Computed values

formula	space group	system	functional	remark	result
surface reaction AlH(CH3)Cl* → AlH(CH3)* + Cl* over θ-CuAl2(101) (Al/Cu termination)	-	-	harmonic transition-state theory on RPBE//rev-vdW-DF2	-	log10 of the rate constant of the forward reaction in s⁻¹ at 200 °C 11.9; log10 of the rate constant of the forward reaction in s⁻¹ at 300 °C 12.1; log10 of the rate constant of the forward reaction in s⁻¹ at 400 °C 12.2; log10 of the reverse rate constant in s⁻¹ at 300 °C, per site at unit coverages 11.2; log10 of the fraction of gas-phase collisions with the surface that lead to reaction at 300 °C 0.0
amorphous Ga-Zn oxide (Ga:Zn = 1:5)	-	metal with the most spin at an O vacancy holding one H (charge 0; with one electron trapped on metals)	HSE06 on r²SCAN geometries	not checked against measurements; a learned potential made the glass; the isotropic part lacks core polarization; such forms are almost never the stable ones; most sites may ionize in a larger cell	mean signed A_iso of ⁶⁷Zn over 12 sites where that is Zn 426 MHz; lowest isotropic hyperfine constant a_iso for ⁶⁷Zn of 12 sites where that is Zn 350 MHz; ⁶⁷Zn isotropic hfc, maximum among 12 sites occupied by Zn 668 MHz; 1σ of the isotropic ⁶⁷Zn HFC over 12 sites where that metal is Zn 97 MHz; isotropic ⁶⁷Zn hyperfine coupling (mean over the 3 sites where it's bonded to 2 O) 560 MHz; isotropic ⁶⁷Zn hyperfine coupling (mean over the 9 sites where it's bonded to 3 O) 381 MHz
shorted metal-ferroelectric-metal structure of Pca2_1 Hf0.5Zr0.5O2(111) with Ru(0001) as top and bottom electrodes	-	6 cation planes thick, ordered alloy, hcp Ru strained to fit the film, abrupt single-domain model, polarization relative to cubic fluorite, Al replacing the metal in the top electrode's first plane, P pointing away from the top interface	TASK on r²SCAN+rVV10 geometries	not checked against measurements	electric field in the film perpendicular to the interfaces (positive in the polarisation direction) 6.0 MV/cm
Ta4N3	I4/mmm	Cu on N's site, vacancy-ordered rock-salt structure, the lowest of the inequivalent sites	r2SCAN	-	Cu Bader charge -1.33 e; μ(Cu) 0 Bohr magnetons; relaxation volume 10.6 Å3; closest Cu-Ta contact 2.37 Å
α-MoTe2	-	interstitial Ag atom (Ag_{i})	HSE06	-	nearest-neighbour distance dNN of Ag (neighbour: Te), charge +1 2.83 Å; nearest-neighbour distance dNN of Ag (neighbour: Te), charge 0 2.82 Å
anatase (TiO2)_16 containing 1 substitutional S at O positions	-	P1 space group, no applied stress	r²SCAN+rVV10	not checked against measurements	average Ti bond length 1.950 Å; effective coordination number of Ti 5.8
[Te(PO4)(OH)5]²⁻ dissolved in water	-	octahedral, singlet, ligand bound by 1 phosphoryl O; ligand, in any protonation state: phosphate	B3LYP-D4/C-PCM with 12 explicit outer waters	-	avg. d(Te–O_phosphoryl) 1.987 Å; d_avg(Te–OH) 1.967 Å; no. of H-bonds donated to outer H₂O 2; number of solute–outer water hydrogen bonds with the solute as acceptor 10
zinc-blende ZnSe	#216	selenium monovacancy (V_Se), net charge +2 e	HSE06	a lower structure may have been missed; this charge state may not be the stable one	vacancy–Zn distance (4 nearest Zn atoms) 3.07 Å
Si diffusion along the Σ19 (116)[1-10] symmetric tilt grain boundary in bcc W	-	-	RPBE	the same calculation in r2SCAN missed its lab check; may depend on the cell's width	Si interstitial/interstitialcy migration energy, [33-1] direction 4.33 eV
the aqueous oxidation of the Al-P bond of Al(OH)2(H2O)-PH2 (a cluster model of AlP) by Br2	-	3 further explicit waters, etchant at 1 mol/L, multistep oxidation	ωB97M-V/SMD//B3LYP-D4	this method missed its lab check; rough, as its top isn't a saddle; the metal has fewer neighbors than in many solids, so may react far more easily than its film; the metal may hold too few waters; ωB97M-V's barriers on metals are below measured ones	ΔG‡ component at 25 °C from the electronic energy in vacuum -147.3 kJ mol⁻¹; contribution of implicit solvation to the free energy of activation at 25 °C 83.8 kJ mol⁻¹; contribution of the zero-point energy change to the free energy of activation at 25 °C 9.8 kJ mol⁻¹; finite-temperature enthalpy correction to the Gibbs free energy barrier (without ZPVE) at 25 °C -2.3 kJ mol⁻¹; contribution of the entropy of activation to ΔG‡ at 25 °C (−TΔS‡) 60.3 kJ mol⁻¹
Si vacancy decorated with 3 H atoms near the interface of Si3N4 on Si(001)	-	1.2 Å on the silicon side of interface no. 1	HSE06	one site in one model; includes a wider rearrangement of the stack; the carrier is trapped on other atoms nearby; not checked against measurements	binding energy (positive if bound) relative to 3 separate atoms of interstitial H 8.5 Å into the Si (Fermi level at mid-gap of Si) 5.36 eV; binding energy (positive if bound) relative to 3 separate atoms of interstitial H 8.5 Å into the Si (Fermi level at the CBM of Si) 5.09 eV
a-In–Ga–Zn–O with cation ratio In:Ga:Zn = 2:1:3	-	O atom (bonded to 3 In and 1 Zn; 2.90 Å from the defect) at interstitial H (charge -1; as a hydroxyl; nearest metals Zn at 2.4 Å, Ga at 2.4 Å, In at 2.6 Å, In at 2.8 Å and Zn at 3.0 Å)	r2SCAN	not checked against measurements; a learned potential made the glass; metals trap two of the electrons, and in HSE06 such forms are almost never as stable as charge +1; without the cell's charged background, about 0.2 eV higher per unit of positive charge; with the core hole its sign may differ	initial-state oxygen 1s core-electron binding energy minus its mean value in the film without defects 0.45 eV; initial-state O 1s core-level binding energy shift relative to the same atom in the defect-free structure 0.08 eV
COOH adsorbed on the Al-terminated NiAl(100) surface	-	-	rev-vdW-DF2	-	net QTAIM charge on the adsorbate -1.02 e; ΔΦ upon adsorption (1 adsorbate per 1.0 nm²) -0.43 eV; highest unscaled harmonic adsorbate frequency ω_max 3476 cm^-1
zinc-blende AlAs	F-43m	Mn on Al's site, in its lowest form at each charge	r2SCAN	not checked against measurements	ΔV_rel (q = -1, EF = EV) 4.4 Å3; charge-state -1 relaxation volume, Fermi level pinned to the conduction band edge 7.5 Å3; formation energy shift per percent of tensile biaxial (001) strain, q = -1, at EF = EV -22 meV/%; slope of defect formation energy vs. tensile strain, uniaxial stress along [110], charge -1, Fermi level at the valence band edge -11 meV/%
a-In–Ga–Zn–O with cation ratio In:Ga:Zn = 3:2:1	-	O atom (neighbours Ga at 1.83 Å (which has 5 O), In at 2.07 Å (5 O), In at 2.13 Å (6 O)), defect-free, melt-quenched sample 7, broadened by 1 eV, energy scale aligned to the experimental peak of ZnO	r²SCAN with half a core hole	such values missed their lab check; a learned potential made the glass	O K-edge onset energy (σ = 0.25 Mb) 531.51 eV; centroid energy of the O K-edge absorption spectrum between 528 and 548 eV 538.85 eV; photon energy of the 1st of 4 absorption maxima at the oxygen K edge 533.2 eV; hν at the 2nd of 4 O K-edge absorption maxima 534.9 eV; E_peak (O K-edge absorption, peak 3 of 4) 537.5 eV; oxygen K-edge absorption peak energy (4th of 4 peaks) 544.3 eV
amorphous In-Zn mixed oxide with a molar In-to-Zn ratio of 2:1	-	Zn atom (bonded to 4 O; 3.80 Å from the defect) at an O vacancy holding one H (charge -1; as H on metal; the missing O was bonded to 4 In; nearest metals In at 2.0 Å, In at 2.2 Å, In at 2.3 Å, In at 2.6 Å and Zn at 3.5 Å)	HSE06 on r²SCAN geometries	such values missed their lab check; a learned potential made the glass; it may ionize in a larger cell; metals trap two of the electrons, and in HSE06 such forms are almost never as stable as charge +1	⁶⁷Zn NQCC (C_Q) 19.8 MHz
Y2O3 with an amorphous structure	-	reaction Y-O + HCl → Y-Cl + H-O of one molecule with one Y-O bond, one representative 2.22 Å bond, the attacked yttrium having 6 O neighbours and the leaving O having 4 Y neighbours at 104°, 106° and 135° from the bond, in the reacted configuration	r²SCAN+rVV10	a learned potential made the glass; other bonds change too; the molecule falls apart with no barrier; the attacked bond doesn't fully break	net charge on the attacked Y by Bader partitioning 2.20 e; atoms-in-molecules (AIM) net charge of the leaving oxygen -1.40 e; Bader charge of the chlorine from the molecule -0.78 e; Bader effective charge of the H atom that undergoes transfer 0.59 e
NH2/H-terminated GaN(10-10) (one NH2 per surface Ga, one H per surface N)	-	etch step *Ga + *NH + HCl(g) + H2O(g) → *Ga-Cl + *NH-H + H2O(g) (HCl splitting its H-Cl bond over Ga and NH, with H2O as the proton's relay), simulation cell of 0.99 nm²	HSE06-D3(BJ)//r²SCAN+rVV10	not checked against measurements	energy of reaction for infinitely separated reactants and products 0.86 eV
interstitial H near the interface of SiO2 on relaxed Si0.25Ge0.75(001)	-	5.7 Å inside a-SiO2 from interface 2, coordinated by 1 O (q = +1) or 1 Si (q = -1)	HSE06	one site in one model; this method missed its lab check	isotropic part of the 1H hyperfine tensor at the atom with the largest spin, charge state 0 1467.8 MHz
amorphous In-Zn oxide (In:Zn = 1:1)	-	O atom (bonded to 1 In and 2 Zn; 2.88 Å from the defect) at an O vacancy (charge +2; the missing O was bonded to 2 In and 2 Zn; nearest metals Zn at 2.4 Å, In at 2.5 Å, Zn at 2.7 Å, In at 2.8 Å and Zn at 2.9 Å)	HSE06 on r²SCAN geometries	such values missed their lab check; a learned potential made the glass	nuclear quadrupole coupling constant C_Q of ¹⁷O 3.46 MHz
HCOOH/Si(100)-(2×1)-F (one F bonded to each dimer atom)	-	adsorbed as the whole molecule, 0.85 per square nanometre	ωB97M-V//r²SCAN+rVV10	not checked against measurements; at best metastable, as a reacted form is lower in r2SCAN+rVV10	E_ads (negative for stable adsorption) -0.79 eV
amorphous In-Zn oxide (In:Zn = 5:1)	-	O atom (bonded to 4 In; 3.08 Å from the defect) at interstitial H (charge +1; as a hydroxyl; nearest metals In at 2.5 Å, In at 2.6 Å, In at 2.7 Å, In at 2.8 Å and Zn at 2.9 Å)	r2SCAN	such values missed their lab check; a learned potential made the glass	nuclear quadrupole coupling constant C_Q of ¹⁷O -1.47 MHz; quadrupole asymmetry parameter η 0.50
anatase TiO2(001) surface hydroxylated with 4.7 singly coordinated (terminal) OH per nm²	-	reaction O-H* + Sn(NMe2)4 → O-Sn(NMe2)3* + HNMe2 (first ligand exchange), A = 1.28 nm² per surface cell	transition-state theory on ωB97M-V//r²SCAN+rVV10	r2SCAN+rVV10 missed its lab check on barriers; a barrierless path may exist; a higher saddle may lie on the way; the saddle covers only a later part of the step	log₁₀ of the first-order rate constant for crossing the barrier from the start of the path, in s⁻¹, at 100 °C 11.7; log₁₀ of the first-order rate constant for crossing the barrier from the start of the path, in s⁻¹, at 200 °C 12.0; log₁₀ of the first-order rate constant for crossing the barrier from the start of the path, in s⁻¹, at 300 °C 12.1
sinoite (Si2N2O)	-	pair made of substitutional Al on the Si site and substitutional Al on the Si site (Al_{Si}–Al_{Si}), charge -1, spin 1/2, about C1 symmetry, nucleus: N with 2 Si at 1.68 to 1.70 Å and 1 Al at 1.82 Å, 2.85 Å from the atom with the most spin	HSE06	-	a_iso(¹⁴N) 6.03 MHz; dipolar hyperfine coupling T of ¹⁴N (A∥ = A_iso + 2T) 1.99 MHz; ¹⁴N nuclear quadrupole coupling constant -1.49 MHz; η 0.80; Voronoi atomic spin population ρ 0.036 electrons; atomic s spin population ρs (PAW sphere) 0.003 electrons